{"compound": "NiF2(110) slab", "system": "reaction Ni* + 2 F* + 2 NH3(g) → Ni vacancy + NiF2(NH3)2(g) at a top Ni atom (originally bonded to 5 F), 1.20 nm² cell", "method": "RPBE//r²SCAN+rVV10", "remark": "not checked against measurements; a structure isn't fully relaxed; another spin state is close in energy", "overall reaction energy per atom removed [eV]": 0.85}
{"compound": "α-AlF3(01-12) with a single AlF3 ad-unit", "system": "reaction Al* + 3 F* + 2 PEt3(g) → AlF3(PEt3)2(g) at the added Al atom (originally bonded to 5 F), 1.92 nm² cell", "method": "RPBE//r²SCAN+rVV10", "remark": "not checked against measurements", "overall reaction energy per atom removed [eV]": 0.27}
{"compound": "LaCl3(10-10)", "system": "reaction La* + 3 Cl* + H2O(g) → La vacancy + LaCl2(OH)(g) + HCl(g) at a top La atom (originally bonded to 8 Cl), 1.96 nm² cell", "method": "HSE06-D3(BJ)//r²SCAN+rVV10", "remark": "r2SCAN+rVV10 missed its lab check on which materials etch", "overall reaction energy per atom removed [eV]": 5.67}
{"compound": "F-terminated bixbyite Y2O3(111) (3.1 F nm⁻²)", "system": "reaction Y* + 3 F* + Ga(NMe2)3(g) → Y vacancy + YF2(NMe2)(g) + GaF(NMe2)2(g) at a top Y atom (originally bonded to 3 O and 3 F), 1.94 nm² cell", "method": "ωB97M-V//r²SCAN+rVV10", "remark": "r2SCAN+rVV10 missed its lab check on which materials etch", "overall reaction energy per atom removed [eV]": 9.73}
{"compound": "fivefold-coordinated site on GaF3(01-12)", "system": "reaction Ga* + 3 F* + 2 Hacnac(g) → Ga vacancy + GaF(acnac)2(g) + 2 HF(g) (acnac = 4-iminopent-2-en-2-olate) at a top Ga atom (originally bonded to 5 F), 2.01 nm² cell", "method": "RPBE//r²SCAN+rVV10", "remark": "r2SCAN+rVV10 missed its lab check on which materials etch", "overall reaction energy per atom removed [eV]": 1.77}
{"compound": "bulk HfF4 crystal", "space_group": "C2/c", "system": "etch reaction HfF4(s) + 2 NH3(g) → HfF2(NH2)2(g) + 2 HF(g)", "method": "ωB97M-V//r²SCAN+rVV10", "remark": "only r2SCAN+rVV10 has a lab check's verdict", "overall reaction energy per atom removed [eV]": 5.08}
{"compound": "bulk ZrO2", "space_group": "P21/c", "system": "etch reaction ZrO2(s) + 4 CH3SH(g) → Zr(SCH3)4(g) + 2 H2O(g)", "method": "ωB97M-V//r²SCAN+rVV10", "remark": "only r2SCAN+rVV10 has a lab check's verdict", "overall reaction energy per atom removed [eV]": 3.83}
{"compound": "bulk ScF3 crystal", "space_group": "Pm-3m", "system": "etch reaction ScF3(s) + 3 Hdmae(g) → Sc(dmae)3(g) + 3 HF(g) (dmae = 2-dimethylaminoethoxide)", "method": "r²SCAN+rVV10", "overall reaction energy per atom removed [eV]": 3.63}
{"compound": "glassy ZrF4", "system": "reaction Zr* + 4 F* + 2 H2(g) → Zr vacancy + ZrH2F2(g) + 2 HF(g) at a top Zr atom (originally bonded to 6 F), 1.39 nm² cell", "method": "ωB97M-V//r²SCAN+rVV10", "remark": "r2SCAN+rVV10 missed its lab check on which materials etch; one site of one small amorphous model", "overall reaction energy per atom removed [eV]": 7.34}
{"compound": "CuCl(110) slab", "system": "reaction Cu* + Cl* + Htfac(g) → Cu vacancy + Cu(tfac)(g) + HCl(g) (tfac = trifluoroacetylacetonate) at a top Cu atom (originally bonded to 3 Cl), 1.60 nm² cell", "method": "r²SCAN+rVV10", "remark": "this method missed its lab check on which materials etch; the whole slab distorted, so it may not be the real surface", "overall reaction energy per atom removed [eV]": 3.04}
{"compound": "bulk CaF2 crystal", "space_group": "Fm-3m", "system": "etch reaction CaF2(s) + 2 H(Me2amd)(g) → Ca(Me2amd)2(g) + 2 HF(g) (Me2amd = N,N'-dimethylacetamidinate)", "method": "RPBE//r²SCAN+rVV10", "remark": "only r2SCAN+rVV10 has a lab check's verdict", "overall reaction energy per atom removed [eV]": 4.10}
{"compound": "bulk MnCl2", "space_group": "R-3m", "system": "etch reaction MnCl2(s) + 2 N2H4(g) → MnCl2(N2H4)2(g)", "method": "rev-vdW-DF2//r²SCAN+rVV10", "remark": "only r2SCAN+rVV10 has a lab check's verdict", "overall reaction energy per atom removed [eV]": -0.24}
{"compound": "bulk PdCl2", "space_group": "Pnnm", "system": "etch reaction PdCl2(s) + 2 CH3OH(g) → Pd(OCH3)2(g) + 2 HCl(g)", "method": "RPBE//r²SCAN+rVV10", "remark": "only r2SCAN+rVV10 has a lab check's verdict", "overall reaction energy per atom removed [eV]": 2.65}
{"compound": "HfF4(100) slab", "system": "reaction Hf* + 4 F* + DME(g) → Hf vacancy + HfF4(DME)(g) (DME = 1,2-dimethoxyethane) at a top Hf atom (originally bonded to 6 F), 1.52 nm² cell", "method": "rev-vdW-DF2//r²SCAN+rVV10", "remark": "not checked against measurements", "overall reaction energy per atom removed [eV]": 1.46}
{"compound": "SrF2(111) slab", "system": "reaction Sr* + 2 F* + HBr(g) → Sr vacancy + SrFBr(g) + HF(g) at a top Sr atom (originally bonded to 7 F), 1.29 nm² cell", "method": "HSE06-D3(BJ)//r²SCAN+rVV10", "remark": "r2SCAN+rVV10 missed its lab check on which materials etch", "overall reaction energy per atom removed [eV]": 6.12}
{"compound": "(100) facet of δ-ZnCl2", "system": "reaction Zn* + 2 Cl* + H2O(g) → Zn vacancy + ZnCl(OH)(g) + HCl(g) at a top Zn atom (originally bonded to 4 Cl), 1.82 nm² cell", "method": "HSE06-D3(BJ)//r²SCAN+rVV10", "remark": "r2SCAN+rVV10 missed its lab check on which materials etch", "overall reaction energy per atom removed [eV]": 3.65}